{"formula": "Hg₂ZnTe₃ (010)", "sg": "Imm2", "case": "20.6 Å film", "xc": "r²SCAN", "electron affinity (EA) [eV]": 4.49}
{"formula": "Pd₂Ni₅ (100)", "sg": "C2/m", "case": "4.2 Å film", "xc": "PET-OMat-S (machine-learned potential)", "specific surface energy [J/m^2]": 1.95}
{"formula": "BaAl2TiO6", "sg": "R-3", "case": "Ge substituting for Al, 1 in 8", "xc": "PBE", "computed maximum gap around the Fermi energy [eV]": 3.038, "computed energy of the lowest unoccupied state relative to the highest occupied state [eV]": 0.069}
{"formula": "Ge3Si", "sg": "P3m1", "case": "C substituting for Si (site 1 of 2), 1 in 8", "xc": "PBE", "cell parameter a [angstrom]": 3.975, "c-axis lattice parameter [angstrom]": 13.01, "average distance from the impurity site to the 4 nearest atoms [angstrom]": 2.156, "per-atom volume change ΔV/V0 [%]": -2.952}
{"formula": "RhCuAl₄ (100)", "sg": "I422", "case": "12.0 Å film", "xc": "PBE", "density of states within about 0.2 eV of the Fermi energy [states/eV per atom]": 0.448}
{"formula": "PdAu", "case": "(11-20)-oriented film, about 8 Å thick", "xc": "HSEsol", "computed energy band gap [eV]": 0.00}
{"formula": "CsCl-type RuSi (110)", "case": "10.2 Å film", "xc": "r²SCAN", "specific surface energy [J/m^2]": 1.70}
{"formula": "LuTe (11-20)", "sg": "P6₃/mmc", "case": "10.0 Å film", "xc": "PBEsol", "specific surface energy [J/m^2]": 0.88}
{"formula": "GaTeCl", "case": "Sn substituting for Ga in a sheet, 1 in 12", "xc": "LDA", "total magnetic moment per cell [μ_B]": 1, "largest atomic spin magnetic moment [μ_B]": 0.128}
{"formula": "KNaF₂ (11-20)", "sg": "R-3m", "case": "3.5 Å film", "xc": "HSE06@PBE", "electron affinity (EA) [eV]": 0.95}
{"formula": "SnPbSTe", "sg": "R3m", "xc": "r²SCAN", "computed maximum gap around the Fermi energy [eV]": 0.662, "computed energy of the lowest unoccupied state relative to the highest occupied state [eV]": 0.662}
{"formula": "Zr2SSe3", "sg": "Cm", "xc": "r²SCAN+D3(BJ)", "heat of formation [eV per atom]": -1.65}
{"formula": "MoSi2C3", "sg": "P3m1", "case": "neutral Si-on-C antisite (next to 3 Mo and 1 Si), 24-atom cell, from the pure elements", "xc": "PBEsol", "remark": "doubtful: it includes the strain energy of another functional's geometry", "E_f [eV]": 1.47}
{"formula": "GaAl₅N₆", "sg": "P3m1", "case": "Ge replacing Al (Ge_Al) (site 3 of 5), 1 in 20", "xc": "PBEsol", "computed maximum gap around the Fermi energy [eV]": 2.720, "computed energy of the lowest unoccupied state relative to the highest occupied state [eV]": 0.000}
{"formula": "ZrO₂", "sg": "Ccce", "case": "neutral vacant Zr site (Va_Zr), under +2% of biaxial strain in the (110) plane, 24-atom cell", "xc": "r²SCAN", "total magnetic moment per cell [μ_B]": 4, "largest atomic spin magnetic moment [μ_B]": 0.598}
{"formula": "BaSrCa₄F₁₂", "sg": "C2/m", "xc": "PBE", "electron band mass [mₑ]": 0.53}
{"formula": "In3P2As", "sg": "P3m1", "case": "(11-20) surface, 4.3 Å film", "xc": "r²SCAN", "specific surface energy [J/m^2]": 0.54}
{"formula": "Bi2Te3", "sg": "R-3m", "case": "sheet, 2 layers", "xc": "LDA", "electron affinity (EA) [eV]": 4.68, "experimental value": "Bi2Te3 (R-3m): electron affinity = 5.2 eV"}
{"formula": "Na₂TaNbO₆", "sg": "P4/m", "xc": "LDA", "electron band mass [mₑ]": 0.40}
{"formula": "tetragonal PbTiO₃", "sg": "P4mm", "case": "neutral vacant Ti site (Va_Ti), 30-atom cell, from the pure elements", "xc": "SevenNet-0 (machine-learned potential)", "E_f [eV]": 11.65}
{"formula": "Al₅P₃As₂", "case": "(100)-oriented film, about 8 Å thick ({110} on the underlying cubic axes), with Sb for the outermost As", "xc": "PBE", "mean nearest-neighbour distance [angstrom]": 2.383, "thickness between the outermost atoms [angstrom]": 7.399, "separation between a replacement atom and the closest atom in the rest of the thin film [angstrom]": 2.641}
{"formula": "L12 Ag₃In", "xc": "PBEsol+D3(BJ)", "remark": "doubtful: the k-mesh, or the interpolation on it, may be too coarse", "density of states within about 0.4 eV of the Fermi energy [states/eV per atom]": 0.301}
{"formula": "W₂Mo (110)", "sg": "Cmme", "case": "5.1 Å film", "xc": "PBE", "WF [eV]": 4.24}
{"formula": "alpha-GaN", "case": "neutral vacant Ga site (Va_Ga), 36-atom cell", "xc": "PBE", "mean outward NN displacement Δr around the defect [angstrom]": 0.199, "maximum atomic displacement in the host lattice [angstrom]": 0.227}
{"formula": "Ta₃Ge₅Si", "sg": "C2", "case": "Zr replacing Ta (Zr_Ta) (next to 7 Ge and 3 Si), 1 in 9", "xc": "r²SCAN", "substitutional energy [eV]": -0.91}
{"formula": "Ga3Al3N2P4", "sg": "Cm", "xc": "LDA", "bulk modulus [GPa]": 104}
{"formula": "1T-HfS₂", "sg": "P-3m1", "case": "Sc replacing Hf (Sc_Hf), under +3% of biaxial strain in the (0001) plane, 1 in 9", "xc": "PBE+D3(BJ)", "cell parameter a [angstrom]": 3.706, "c-axis lattice parameter [angstrom]": 5.606, "average distance from the impurity site to the 6 nearest atoms [angstrom]": 2.590, "per-atom volume change ΔV/V0 [%]": -2.147}
{"formula": "ThAg2", "sg": "P6/mmm", "case": "(11-20) surface, 7.2 Å film", "xc": "PBEsol", "specific surface energy [J/m^2]": 1.50}
{"formula": "α-Ta₂C (10-10)", "sg": "P-3m1", "case": "5.4 Å film", "xc": "PBEsol", "mean nearest-neighbour distance [angstrom]": 2.113, "extent of the slab's atomic coordinates along the surface normal [angstrom]": 3.966, "shortest interatomic distance [angstrom]": 2.083}
{"formula": "MgScGaSnN4", "sg": "Pm", "case": "Si substituting for N (next to 1 Ga, 2 Mg and 1 Sn), under +3.6% of biaxial strain in the (100) plane (on the ordered crystal's own axes), 1 in 16", "xc": "LDA", "remark": "doubtful: it includes the strain energy of another functional's geometry", "substitutional energy [eV]": 4.62}
{"formula": "GaAlPAs", "sg": "Pmm2", "case": "neutral antisite As on the P sublattice (As_P), 32-atom cell, from the pure elements", "xc": "LDA", "remark": "doubtful: it includes the strain energy of another functional's geometry", "E_f [eV]": 0.17}
{"formula": "HfP", "sg": "Fm-3m", "case": "(001) surface, 15.7 Å film", "xc": "LDA", "remark": "doubtful: it includes the strain energy of another functional's geometry", "specific surface energy [J/m^2]": 1.11}